crystal  case  method  remark  result
free-standing Hf0.5Zr0.5O2 slab (parent phase: polar orthorhombic Pca21, orientation: (011), cation layers: 8)  polar axis: c, ordering: alternate Hf and Zr planes, adsorbates per 37 Å²: 2 OH⁻ on positive face, 2 H⁺ on negative face  r2SCAN+rVV10  not checked against measurements  average cation Bader charge in cation layer 1 (counted from the positive polar surface) 2.62 e; average cation Bader charge in cation layer 2 (counted from the positive polar surface) 2.66 e; average cation Bader charge in cation layer 3 (counted from the positive polar surface) 2.66 e; average cation Bader charge in cation layer 4 (counted from the positive polar surface) 2.67 e; average cation Bader charge in cation layer 5 (counted from the positive polar surface) 2.67 e; average cation Bader charge in cation layer 6 (counted from the positive polar surface) 2.66 e
freestanding (110)-oriented monoclinic ZrO2 (P21/c) thin film with a thickness of 12 cation layers  pristine surface  r2SCAN+rVV10  not checked against measurements  average cation Bader charge in cation layer 1 from the surface (averaged over both surfaces) 2.59 e; average cation Bader charge in cation layer 2 from the surface (averaged over both surfaces) 2.65 e; average cation Bader charge in cation layer 3 from the surface (averaged over both surfaces) 2.67 e; average cation Bader charge in cation layer 4 from the surface (averaged over both surfaces) 2.67 e; average cation Bader charge in cation layer 5 from the surface (averaged over both surfaces) 2.67 e; average cation Bader charge in cation layer 6 from the surface (averaged over both surfaces) 2.67 e
unsupported (110) nanosheet comprising 6 cationic layers of t-HfO2 (P42/nmc)  atomic oxygen chemisorbed as peroxide, 2 per side in each 26 Å² surface cell, axes of the 3.6 × 3.6 × 5.2 Å cell  r2SCAN+rVV10  not checked against measurements  average cation Bader charge in cation layer 1 from the surface (averaged over both surfaces) 2.67 e; average cation Bader charge in cation layer 2 from the surface (averaged over both surfaces) 2.67 e; average cation Bader charge in cation layer 3 from the surface (averaged over both surfaces) 2.67 e